{"formula": "diamond cubic Si", "sg": "Fd-3m", "case": "Cl on Si's site, charge +2, spin 1/2, about C2v symmetry, nucleus: Si with 3 Si at 2.33 to 2.35 Å and 1 Cl at 2.47 Å, 4.42 Å from the atom with the most spin, mean of 2 alike", "xc": "hybrid DFT (HSE06)", "remark": "the isotropic part lacks core polarization", "isotropic hyperfine constant a(²⁹Si) [MHz]": -10.5, "b(²⁹Si) (A∥ = a + 2b) [MHz]": -8.01}
{"formula": "α-quartz SiO2", "case": "substitutional N on the O site adjacent to substitutional C on the Si site, charge 0, spin 1/2, about C1 symmetry, nucleus: Si with 3 O at 1.61 to 1.62 Å and 1 N at 1.74 Å, 1.74 Å from the atom with the most spin", "xc": "hybrid DFT (HSE06)", "remark": "the isotropic part lacks core polarization", "isotropic hyperfine constant a(²⁹Si) [MHz]": 40.2, "b(²⁹Si) (A∥ = a + 2b) [MHz]": -0.98}
{"formula": "β-Si3N4", "case": "substitutional P on the Si site adjacent to substitutional B on the Si site, charge -1, spin 1/2, about C1 symmetry, nucleus: Si with 4 N at 1.75 to 1.79 Å, 2.52 Å from the atom with the most spin", "xc": "DD-PBE0 on HSE06 geometries", "remark": "this charge is never the stable one; the isotropic part lacks core polarization", "isotropic hyperfine constant a(²⁹Si) [MHz]": -2.63, "b(²⁹Si) (A∥ = a + 2b) [MHz]": -10.6}
{"formula": "4H-SiC", "case": "C vacancy adjacent to Si on the C site, 4H polytype, charge +1, spin 1/2, on the quasi-cubic site of C and the quasi-cubic site of C, about C1 symmetry, nucleus: Si with 2 C at 1.89 Å and 2 Si at 2.20 to 2.56 Å, 3.2 Å from the atom with the most spin", "xc": "DD-PBE0 on HSE06 geometries", "remark": "the isotropic part lacks core polarization", "isotropic hyperfine constant a(²⁹Si) [MHz]": -187, "b(²⁹Si) (A∥ = a + 2b) [MHz]": -10.3}